Calculated properties

Within DFT (LDA), P incorporated on the Ge sublattice (P_Ge) (site 2 of 5) in Sn2Si3Ge5 (#8) (1 in 15) (remark: doubtful: it includes the strain energy of another functional's geometry) is found to have an energy of substitution of 0.47 eV.

a (11-20)-oriented NbTiN2 surface (#187) (5.9 Å film) was studied in PW91 (remark: doubtful: it includes the strain energy of another functional's geometry), where its surface energy per unit area equals 2.68 J m-2.